DFT results

| Compound | Space group | Case | lab value | Method | Result |
|---|---|---|---|---|---|
| PmAu5Zn | P4/nmm | - | - | DFT-r2SCAN | formation energy -0.53 eV per atom |
| LiB3O4F2 | P-4 | - | - | rev-vdW-DF2 | theoretical excess of a free layer's least direct gap over its band gap 0.05 eV; depth of a free layer's highest filled level below the vacuum's 9.06 eV; step in the vacuum level across a free layer 0.00 eV; theoretical excess of a free layer's band gap over the crystal's 0.15 eV; net moment of a free layer 0 μB per nm² |
| NbCo2Pt | I4/mmm | - | - | DFT-r2SCAN | formation energy -0.23 eV per atom |
| Li2BeH4 | I-42d | - | - | DFT-PBE | net magnetic moment 0.00 μB per atom |
| Sr3Mg9As8 | P-3m1 | - | - | DFT-HSE06 | theoretical least direct gap 1.56 eV |
| CsCu2I3 | Cmcm | - | - | HSEsol | net magnetic moment 0.00 μB per atom |
| Rb2PdS6 | P42/m | gap: HSE06, wavelength: 589, thickness: 500 | - | r2SCAN+rVV10 | theoretical Kane energy of the transition across the least direct gap 0.01 eV |
| BaSrSnO4 | C2/m | - | - | DFT-r2SCAN | theoretical band gap 3.50 eV |
| LaNiCm2O6 | P-1 | - | - | DFT-r2SCAN | density 9.33 g/cm³; energy above competing phases 56 meV/atom; cohesive energy 6.26 eV/atom |
| BaMo2(PO4)3 | Cc | - | - | r2SCAN+U | net magnetic moment 0.00 μB per atom |
| Bi2Th3O8I2 | I4/mmm | - | - | r2SCAN+rVV10 | density 8.93 g/cm³; energy above competing phases 15 meV/atom; cohesive energy 6.30 eV/atom |
| Ba3Fe2PoO5 | P4/mmm | - | - | DFT-r2SCAN | volume 18.3 Å³ per atom |
| Re2I3Cl5 | P2/c | - | - | r2SCAN+rVV10 | density 5.39 g/cm³; cohesive energy 3.25 eV/atom |
| CaLuPd6Ge | R3m | - | - | DFT-r2SCAN | density 9.65 g/cm³; energy above competing phases 44 meV/atom; cohesive energy 4.63 eV/atom; states at Fermi level 0.24 per eV per atom |
| ZrNb3O6 | R-3 | - | - | DFT-r2SCAN | net magnetic moment 0.00 μB per atom |
| sodium lanthanum oxide | R-3m | - | - | DFT-PBE | volume 16.5 Å³ per atom |
| O3-type NaCrS2 | R-3m | - | - | DFT-r2SCAN | formation energy -1.27 eV per atom |
| Mn3O4 | Pbam | - | Mn3O4 (I41/amd): cohesive energy = 3226.6 kJ/mol (298 K); Mn3O4 (hausmannite, I41/amd): density = 4.84 g/cm³ (given as specific gravity) | DFT-r2SCAN | density 5.41 g/cm³; energy above competing phases 79 meV/atom; cohesive energy 5.01 eV/atom |
| TiRuSi | P-62m | - | - | DFT-r2SCAN | density 6.91 g/cm³; cohesive energy 6.10 eV/atom; states at Fermi level 0.565 per eV per atom |
| Rh3In2S2 shandite | - | - | - | DFT-r2SCAN | shear modulus 56 GPa; Young's modulus 144 GPa |
| sulfur tetrachloride | I-43m | - | - | DFT-r2SCAN | density 2.07 g/cm³; energy above competing phases -102 meV/atom; cohesive energy 1.89 eV/atom |
| Gd2Pd4PtHg | P4/mmm | - | - | DFT-r2SCAN | largest atomic moment 7.03 μB; magnetisation 0.00 T; size of the spin polarisation at Fermi level 25 %; lead of parallel spins over the best other order -5 meV per magnetic atom |
| BaRu2O7 | C2 | - | - | DFT-r2SCAN | formation energy -1.39 eV per atom |
| ZnMnF4 | P2/c | - | - | r2SCAN+U | density 4.49 g/cm³; energy above competing phases 2 meV/atom |
| K3VO4 | P21/m | - | - | G0W0 with the Bethe-Salpeter equation (from r2SCAN) | theoretical optical gap by G0W0 and the Bethe-Salpeter equation 3.93 eV; energy of the lowest direct exciton by G0W0 and the Bethe-Salpeter equation 3.98 eV; theoretical binding energy of the exciton that the optical gap counts 2.88 eV |
| LiYSiO4 | P21/c | - | - | DFT-r2SCAN | density 4.01 g/cm³; energy above competing phases 42 meV/atom; cohesive energy 6.33 eV/atom |
| VClF | I41md | - | - | r2SCAN+U | volume 18.6 Å³ per atom |
| Ca2MnTeO6 | P21/c | - | - | DFT-HSE06 | theoretical band gap 3.18 eV |
| cubic uranium dioxide | - | - | formation enthalpy = -1084 kJ/mol (CaF2 type, 298 K) | r2SCAN+U | formation energy -3.68 eV per atom |
| Yb3Ag4 | Immm | - | - | DFT-r2SCAN | net magnetic moment 0.00 μB per atom |
| Be3Fe2Zr3O12 | Ia-3d | - | - | r2SCAN+U | largest atomic moment 4.00 μB; magnetisation 0.00 T; lead of parallel spins over the best other order -17 meV per magnetic atom |
| Cs2LiMn3F12 | R-3m | - | - | DFT-r2SCAN | volume 15.2 Å³ per atom |